Calculations on acetone adsorbed on amorphous Si2N2O with 1.7 NH2, 3.4 OH and 3.4 NH per nm² (coverage 0.85 × 10¹⁴ cm⁻², molecular state) with r2SCAN+rVV10 (remark: not checked against measurements; one small patch, and a learned potential made the glass; the surface is metastable, as it has a lower form) yield an E_slab+ads − E_slab − E_ads,free of -1.07 eV. Calculations on an α-In2Se3 bilayer with outward-facing fourfold-coordinated sides along the AbBcA BaCcB → AbBcA CbAaC sliding path (anion sites in capitals, lowest plane first, at a biaxial strain of +4%) with DFT-LDA (remark: not checked against measurements; rough, as the gap is nearly or fully closed; a change to the β form may be easier than sliding) yield a sliding energy barrier of 33.66 meV per unit cell and an area-normalized sliding barrier of 2.267 meV/Å². With HISS, we obtain for a Si dangling bond (backed by one Ge, one O and one Si) near the interface of HfO2/SiO2 on Si0.5Ge0.5(001) strained to Si (0.4 Å into the Si0.5Ge0.5 from interface 4, the lower (001) face of Si0.5Ge0.5 against SiO2, total charge +1, reaction: Si-H + H in a bond of the channel → bare Si + H2) (remark: one path at one site in one model; the same calculation in HSE06 missed its lab check) an energy of the initial configuration referenced to the lone neutral dangling bond, a free H2 molecule and a hole at the Si0.5Ge0.5 VBM of -0.46 eV, an E(TS) − E(neutral DB) − E(H2, gas) − E(hole at Si0.5Ge0.5 VBM) of 0.91 eV and a ΔE of the final state (reference: dangling bond alone at q = 0, free H2, one hole at the Si0.5Ge0.5 VBM) of -0.05 eV. With r2SCAN+rVV10, we obtain for DB_Si (back-bonded to 1 Ge + 1 O + 1 Si) in the near-interface region of SiO2/Si0.5Ge0.5(001) with Si0.5Ge0.5 strained in plane to Si (0.7 Å into the Si0.5Ge0.5 from interface 2, total charge 0, reaction: Si• + H2O → Si-OH + H) (remark: one path at one site in one model; the released atom ends up bonded, not free; not checked against measurements) an energy of the initial state with respect to the neutral dangling bond plus free H2O of 0.56 eV and a transition-state energy relative to the isolated neutral dangling bond and gas-phase H2O of 0.68 eV.